At the LDA level, Ag8SbAsP (C2) (remark: doubtful: it includes the strain energy of another functional's geometry) shows a formation energy referenced to the C2/m phases of Ag8SbP2 and Ag8SbAs2 of 2.782 meV per atom.